Formula & Symmetry & System & Functional & Remark & Result \\
\hline
HfZrSe$_{4}$ & C2/m & - & HSE06@PBE & doubtful: the step to a band edge, which was taken from another method's bands, may not hold here & calculated electronic band gap 0.88 eV \\
TaNbN2 & Imm2 & - & PBEsol & - & average volume per atom 10.6 Å^3/atom \\
(10$\bar{1}$1)-oriented AuInSn surface & R$\bar{3}$m & 8.0 Å thick film & r²SCAN & - & density of states within about 0.2 eV of the Fermi energy 0.326 states/eV per atom \\
RuIrBr6 & P-31m & neutral Ir interstitial, 24-atom cell & PBE+D3(BJ) & doubtful & density of states within about 0.4 eV of the Fermi energy 0.460 states/eV per atom \\